Simulation summary

Crystal, Space group, Case, experiment, Functional, Remark, Ionization potential (IP) [eV]
MgZnO2, C2/m, "(100) surface, 6.4 Å film", -, AM05, -, 4.96
CaCdBr4, -, freestanding sheet, -, DFT-HSE06, -, 8.27
YBiSSe2, R3m, "freestanding sheet, 1-layer slab", -, PBE+D3(BJ), doubtful, 5.77
t-LaNbO4(001) slab, -, t_film = 5.9 Å, -, DFT-PBE, -, 6.82
ordered InCl0.5Br0.5, Amm2, "freestanding sheet, 1-layer slab", -, HSE06@PBE, doubtful, 5.39
Sn2GeSiO8(100) slab, Cmm2, t_film = 9.6 Å, -, SCAN, -, 7.33
BiSc3Se2Te3S, -, "neutral Se vacancy (next to 2 Bi and 4 Sc) in a sheet, 20-atom cell", -, DFT-PBE, doubtful, 4.90
AgInGe2O6, R-3, "(11-20) surface, 7.8 Å film", -, DFT-PBEsol, -, 6.43
BiSbSe3, R3m, "freestanding sheet, 3-layer-thick film", -, r2SCAN+D4, doubtful, 5.33
ScZn2Te3H(11-20) slab, P-6m2, t_film = 3.9 Å, -, DFT-r2SCAN, -, 5.85
ordered W0.5Mo0.5Te2, Pmma, "freestanding sheet, 1-layer slab", -, DFT (LDA), -, 5.06
zinc-blende AlAs(110) slab, F-43m, t_film = 4.1 Å, AlAs (F-43m): ionisation energy 6 eV, DFT-PBEsol, -, 5.66
Sn2PtS3Se3, -, freestanding sheet, -, DFT-PBEsol, doubtful, 5.70
HfZrO4, I41/a, "(110) surface, 7.1 Å film", -, DFT-PBE, -, 6.18
LiOH, -, "neutral H vacancy in a sheet, 24-atom cell", -, revPBE, doubtful, 5.27
alpha-V2O5(010) slab, Pmmn, t_film = 5.8 Å, -, DFT-PBE, -, 6.62
MgTa2O6(001) slab, P42/mnm, t_film = 18.4 Å, -, DFT (LDA), -, 7.77
ordered CdS0.5Se0.5(10-10) slab, P63mc, t_film = 7.3 Å, -, HSE06@PBE, -, 6.28
In2BSb3(100) slab, Imm2, t_film = 8.4 Å, -, DFT-PBEsol, -, 4.50
fluorite-type SrF2(111) slab, -, t_film = 16.9 Å, "SrF2 (Fm-3m): ionisation energy 10.96 eV (printed as work function, Fermi energy plus half the gap)", DFT-PBEsol, -, 7.71
β-SiC(110) slab, -, H-capped slab of thickness 13.9 Å, -, DFT (LDA), -, 5.03
Mo3SeS5, -, freestanding sheet, -, DFT-PBEsol, doubtful, 5.70
BiTaO4(110) slab, I41/amd, t_film = 7.9 Å, -, DFT-PBE, -, 7.33
YCl3, C2/m, "freestanding sheet, 2-layer-thick film", -, HSE06@PBE, -, 9.26
SnGeSe2, Pmc21, "sheet, 1 layer", -, rev-vdW-DF2, doubtful, 4.88
W3SeS5, -, freestanding sheet, -, DFT-PBEsol, doubtful, 5.48
zinc-blende GaAs(110) slab, F-43m, t_film = 4.0 Å, ionisation energy 5.56 eV ((110) face), DFT-PBEsol, -, 5.26
ordered Ga0.25Al0.75As(010) slab, Cm, t_film = 9.9 Å, -, DFT-r2SCAN, -, 5.64
Bi4Sb2Te3S6, -, sheet, -, BLYP, -, 5.31
ZrP2, Pnma, "(010) surface, 5.2 Å film", -, DFT-PBE, -, 3.91
GeSe2(010) slab, Fdd2, t_film = 21.6 Å, -, DFT (LDA), -, 5.82
C(10-11) slab, R-3, H-capped slab of thickness 4.0 Å, -, DFT-PBE, -, 4.66